Computed values

MnNiSi4 (space group P4/mmm)
functional: DFT-PBEsol
formation energy: -0.37 eV per atom

LaAuOS (space group P4/nmm)
functional: DFT-PBEsol
formation energy: -1.93 eV per atom

ordered AuIn0.5Ga0.5Te2 (space group I-4), under an applied pressure of 8 GPa
functional: DFT-HSE06
theoretical band gap: 0.64 eV

HfRuRhGa (space group F-43m), +4.5% (001) biaxial strain
functional: HSEsol
theoretical band gap: 0.00 eV

Cs3RbAu2HCl (space group Pm)
functional: DFT-HSE06
formation energy: -0.66 eV per atom

CsK2Bi (space group Fm-3m)
functional: DFT-HSE06
remark: doubtful: it includes the strain energy of another functional's geometry
formation energy: -0.42 eV per atom

MgZnO2 (space group P-6m2), +0.8% uniaxial strain along [1-100]
functional: DFT-PBEsol
volume: 11.2 Å³ per atom

ScSbO4 (space group P2/c)
functional: DFT-PBEsol
bulk modulus: 172 GPa